DFT results

compound	symmetry	case	functional	remark	result
SiH3SiH2SiH2 adsorbed on Si-terminated C54-TiSi2(111)	-	-	rev-vdW-DF2	-	net Bader charge on the adsorbate -0.53 e; work function change on adsorption (one adsorbate per 1.36 nm²) -0.08 eV; highest harmonic wavenumber of the adsorbate 2128 cm-1
fourth transition state in the aqueous cleavage of the Ge-Ge bond of GeHF2-GeH3 (a cluster model of germanium) by F⁻	-	3 further explicit waters, etchant at 1 mol/L, associative path; at this point: H transfer	ωB97M-V/SMD//B3LYP-D4	-	intrinsic atomic orbital charge on the central Ge 1.61 e; intrinsic atomic orbital charge on the leaving Ge -0.15 e
NH2 adsorbate on a bare hexagonal La2O3(0001) slab	-	molecular adsorbate, areal density 0.83 nm⁻²	r2SCAN+rVV10	-	deformation energy of the surface 0.07 eV; deformation energy of the adsorbate 0.01 eV; interaction energy of the deformed adsorbate and surface -0.75 eV; nonlocal dispersion term of the adsorption energy -0.10 eV; zero-point energy change on adsorption 0.10 eV; highest harmonic wavenumber of the adsorbate 3518 cm-1
amorphous-phase InGaZnO4	-	In atom (bonded to 6 O at 2.10 to 2.40 Å), quenched sample no. 5, free of defects	LAK on r2SCAN geometries	such values missed their lab check, which had only other elements; a learned potential made the glass	quadrupole coupling C_Q of ¹¹⁵In -230 MHz
NiAl	Pm-3m	Rh migration by the vacancy mechanism, on Al's site, paired with a vacancy of Al, rich limits set by the pure elements or spontaneous vacancies, ignoring other compounds	RPBE on r2SCAN geometries	the same calculation in r2SCAN missed its lab check; a lower, disordered structure isn't counted; an upper bound; diffusion in real samples may be far faster	activation energy of diffusion with equilibrium vacancies (Ni-rich) 2.47 eV; activation energy of diffusion with equilibrium vacancies (Al-rich) 3.51 eV
cyclo-CH2CH2CH2CH2CH2CH2_ads at the Mo(321) surface	-	-	r2SCAN+rVV10//rev-vdW-DF2	the same calculation in rev-vdW-DF2 missed its lab check	adsorption energy (negative if bound) -0.85 eV; formation energy (against CH4(g) and H2(g)) 3.49 eV
gas-phase ligand exchange Cu(Me-amd) + AlH3 → CuH + AlH2(Me-amd)	-	Me-amd: N,N'-dimethylacetamidinate	ωB97X-D3(BJ)	-	Cu-H distance (new bond in the first product) 1.49 Å; Cu-H Mayer bond order (new bond in the first product) 1.02; Hirshfeld charge on the Cu in the first product 0.20 e; Al-N distance (new bond in the second product) 1.93 Å; Al-N Mayer bond order (new bond in the second product) 1.31; Hirshfeld charge on the Al in the second product 0.39 e
Be-doped rock-salt MgO (1 Be replacing Mg in 16 formula units)	-	biaxially strained (001) film, ε = -1%, Cm structure, pseudocubic axes a_pc ≤ b_pc	LDA	the same calculation in PBEsol on the r2SCAN+rVV10 structure missed its lab check	optical permittivity along a 3.11; optical permittivity along b 3.11; optical permittivity along c 3.14
free-standing 2H-MoS2 monolayer containing N_S next to V_S in the opposite S sublayer	-	-	rev-vdW-DF2	not checked against measurements	binding energy (positive if they attract) (between neutral defects) 0.72 eV
reaction Ni(CH2CHCH2)Cp(g) + 2 SiH3Cl(g) → NiSi2(s) + 4 C2H2(g) + 3 H2(g) + 2 HCl(g)	-	-	ωB97M(2) with measured sublimation enthalpies and rev-vdW-DF2's formation energy of the solid	the same calculation in ωB97M-V missed its lab check	reaction enthalpy at 298 K 8.64 eV
gaseous GaHMe2	-	name: hydridodimethylgallium	ωB97M-V//ωB97X-D3(BJ)	not checked against measurements; the ion is at best metastable	adiabatic electron affinity -0.10 eV; anion vertical detachment energy 0.61 eV
otherwise clean Ge(001)-2x1 strained in plane by −1.5%	-	reaction PH2* → PH* + H* (decomposition of an adsorbed fragment; the group's H moves to a surface Ge atom that is two bonds from its site, and its P atom bonds to a surface Ge atom that is two bonds from its site) at the two atoms of one dimer (Ge-PH2 and Ge-H), periodic surface cell, 2.48 nm²	r2SCAN+rVV10	its electronic state is in doubt	zero-point correction to the activation barrier -0.12 eV
B-substituted wurtzite GaN (8.33% cation-site substitution)	-	Ga44B4N48 SQS (one configuration), (0001) film strained biaxially by -2%, homogeneous +P to -P or reverse switching through the layered hexagonal structure	PBEsol	-	spontaneous polarization (half the charge switched along c) 146.1 μC/cm²
InGaZnO4:Se (R3m, 6.25% substitution on the O site, [Se] = 3.1×10²¹ cm⁻³)	-	crystal with Ga and Zn in separate layers, periodic array of neutral dopants, site beside 1 Ga and 3 Zn, at the undoped r2SCAN lattice, site symmetry 3m	r2SCAN	not checked against measurements; another form is close in energy, and other methods may prefer it	lattice strain along c if the cell were freed 2.540 %; lattice strain perpendicular to c if the cell were freed 1.221 %; linear lattice strain per dopant density 5.42 Å³; calculated change in the band gap from the dopants' lattice strain alone -0.214 eV
silicon carbide (SiC)	P6_3mc	SSSF (4,2) on (0001), 6H polytype, Zhdanov notation read towards the Si face, free-hole concentration p = 2×10²⁰ cm⁻³	LDA on r2SCAN geometries	not checked against measurements	fault energy 2.8 mJ/m²
Ru(0001) (bare) versus SiOCH, represented by methylated amorphous SiO2 with 2.8 Si–CH3 and 1.4 OH per nm²	-	initial uptake of (1-ethyl-1,4-cyclohexadiene)(ethylbenzene)ruthenium after the inhibitor butanal (100 Pa; a full layer wherever it stays), 10 Pa precursor partial pressure	transition-state theory on optB88-vdW//r2SCAN+rVV10 (no better than guessing on published processes)	r2SCAN+rVV10 missed its lab check on sticking probabilities; first steps on ideal surfaces, not a film's selectivity; one patch of a glass that a learned potential made; the limits are for a further step that takes 1 s or no time; the slab may have a lower form; this approach missed its lab check on selectivity; uptake on Ru(0001) is rough; uptake on SiOCH may be too low	lower limit of log10 of the uptake rate on Ru(0001) over that on SiOCH (150 °C) -9.3; lower limit of log10 of the uptake rate on Ru(0001) over that on SiOCH (250 °C) -7.1; lower limit of log10 of the uptake rate on Ru(0001) over that on SiOCH (350 °C) -5.6; upper limit of log10 of the uptake rate on Ru(0001) over that on SiOCH (150 °C) -7.3; upper limit of log10 of the uptake rate on Ru(0001) over that on SiOCH (250 °C) -2.9; upper limit of log10 of the uptake rate on Ru(0001) over that on SiOCH (350 °C) -0.7
gas-phase ion-pair formation e⁻ + Hdmpd → CH3C(CH)CH3⁺ (rearranged) + CH3CCH2⁻ + e⁻	-	parent molecule: 2,4-dimethyl-1,3-pentadiene	CCSD(T)//ωB97X-D3(BJ)	not checked against measurements	thermochemical threshold energy at 0 K 11.25 eV
prereaction complex for the ligand exchange RhCl(CO)2(g) + Si2H6(g) → RhH(CO)2(g) + SiH3SiH2Cl(g)	-	spin singlet	r2SCAN-D4//ωB97X-D3(BJ)	not checked against measurements	enthalpy at 298 K relative to the separated reactants -90.5 kJ/mol
Si(001)-(2×1) surface covered with adsorbed chlorine	-	band of the antisymmetric Si-Cl stretch of Cl bonded to Si (2 modes per cell) at the reacting site after the step SiCl2(g) + Cl* → SiCl3* (at a surface Ge atom next to Si), supercell cross-section 2.4 nm²	r2SCAN+rVV10	the product may have lower forms	harmonic wavenumber (intensity-weighted mean) 588 cm-1
gaseous InMe2Br	-	name: bromodimethylindium	binary-encounter-Bethe (BEB) theory on Hartree-Fock orbitals with an ωB97M-V threshold	not checked against measurements	electron-impact ionization rate coefficient (Maxwellian electrons, kT = 2 eV) 4.4e-16 m³/s; electron-impact ionization rate coefficient (Maxwellian electrons, kT = 3 eV) 3.5e-15 m³/s; electron-impact ionization rate coefficient (Maxwellian electrons, kT = 5 eV) 2.1e-14 m³/s; electron-impact ionization rate coefficient (Maxwellian electrons, kT = 10 eV) 1e-13 m³/s
o-HfO2(100)/a-SiO2 heterostructure	-	O atom (bonded to 2 Si at 1.60 to 1.61 Å with an angle of 151°; 5.5 Å from the defect's centre; 3.6 Å into the amorphous SiO2 from the interface) at interstitial O (charge 0; 6.2 Å into the amorphous SiO2 from the interface) in a stack	PBEsol ΔSCF on HSE06 geometries	atoms' shifts narrowly missed their lab check; one small model of the interface	core-level O 1s binding-energy shift (relative to the same atom without the defect) 0.01 eV; initial-state part of the O 1s shift (relative to the same atom without the defect) 0.02 eV; final-state (screening) part of the O 1s shift (relative to the same atom without the defect) -0.01 eV
Mo(NH2)Cl4(ads) on β-Mo2N(001) (Mo/N-term.)	-	-	RPBE//rev-vdW-DF2	the same calculation in rev-vdW-DF2 missed its lab check	formation energy (against Mo(s), HCl(g), NH3(g) and H2(g)) -4.96 eV
the reaction CH2NH* → CH2N* + H* on Si-terminated NbSi2(10-12)	-	-	rev-vdW-DF2	not checked against measurements; the surface itself rearranges	reaction energy (each species adsorbed separately) -0.43 eV
(101)-oriented alpha-cristobalite SiO2 with 4.9 Q3 Si-OH surface sites per nm²	-	band of the antisymmetric Mo-Cl stretch of Cl bonded to Mo (one mode per cell) at the reacting site after the step O-MoCl4* + H2O + H2O → O-MoCl3(OH)* + HCl + H2O (earlier: MoCl5 binds at O-H and loses Cl as HCl), supercell cross-section 1.6 nm²	r2SCAN+rVV10	not checked against measurements; the product may have lower forms; less sure, as it couples to atoms that were held	infrared intensity (per cell, field normal to the surface) 1.3 km/mol
NH2/NH-terminated β-Si3N4(0001) (6.0 NH2 nm⁻², 6.0 NH nm⁻²)	-	band of the antisymmetric N-H stretch of hydrogen-bonded NH2 bonded to Si (one mode per cell) at the reacting site after the step N-H* + MoCl5 → N-MoCl4* + HCl, supercell cross-section 1.5 nm²	rev-vdW-DF2	such values missed their lab check in r2SCAN+rVV10; the product may have lower forms	harmonic wavenumber 3443 cm-1
gaseous 1,2,4,5-C6H2F4	-	name: 1,2,4,5-tetrafluorobenzene	ωB97M-V//ωB97X-D3(BJ)	-	change in the cation's energy on relaxing from the neutral's geometry -0.36 eV
SiClF3* on Si-terminated TaSi2(10-12)	-	-	rev-vdW-DF2	this method missed its lab check	adsorption energy (negative if bound) -0.28 eV; formation energy (against HF(g), SiH4(g), HCl(g) and H2(g)) -4.92 eV
aluminum–germanium co-doped tetragonal ZrO2 (P42/nmc), on 12.5% and 6.25% of cation sites respectively, with 3.12% of O sites vacant as compensation	-	relaxed lattice parameters and positions (zero stress), one Zr26Al4Ge2O62 SQS, no configurational averaging	HSE06	the same calculation in r2SCAN+rVV10 missed its lab check; the tetragonal cell is distorted, and is tetragonal only on average	mean static permittivity (at fixed strain) 24.2; lowest principal static permittivity (at fixed strain) 19.4; middle principal static permittivity (at fixed strain) 24.2; highest principal static permittivity (at fixed strain) 29.0
(2×1)-reconstructed Si0.5Ge0.5(100) surface with each dimer atom terminated by one fluorine atom	-	etch step (*Ge)(*GeF)(*Si)SiF + HF(g) → (*Ge)(*GeF)SiF2 + *SiH (HF breaking the Si-Si back bond), silicon atom with starting bonds of 1.59 Å to fluorine, 2.35 Å to silicon and 2.39 and 2.47 Å to germanium, losing the 2.35 Å bond, 1.22 nm² simulation cell	RPBE//r2SCAN+rVV10	not checked against measurements; one random arrangement of the alloy	adsorption energy before reaction (negative if bound) -0.12 eV; reaction energy (from the separated reactants to the product) -0.41 eV
SiO2 on Si(110)	-	Si dangling bond (backed by three Si, a centre of the Pb family) near the interface, 0.9 angstroms inside the silicon from interface 2	HSE06	one site in one model; this method failed its lab check	effective correlation energy U (charge 0) 0.98 eV
(111) face of bare copper	-	ordered monolayer of the phosphonic acid C12H24F3O3P (R-PO(OH)2 → RPO3H* + ½ H2, R = 12,12,12-trifluorododecyl), 4.55 molecules/nm², 1 per cell	rev-vdW-DF2	not checked against measurements	reaction energy per molecule (from the uncoated surface and the gas, negative if favourable) -2.27 eV; reaction energy per area (from the uncoated surface and the gas, negative if favourable) -10.3 eV/nm²; work function of the uncoated surface 5.08 eV
clean 2×1-reconstructed Si(001) surface with one Ga atom at the nearest like surface site to which the reaction site is not bonded	-	reaction SiH3CH3(g) → SiH2CH3* + H* (dissociative adsorption) at the two atoms of one dimer (bare Si and bare Si), periodic surface cell, 2.36 nm²	rev-vdW-DF2//r2SCAN+rVV10	r2SCAN+rVV10 missed its lab check on barriers	activation barrier (from the adsorbed state) 0.32 eV; transition-state energy (relative to the separated reactants) -0.13 eV; reverse barrier 2.03 eV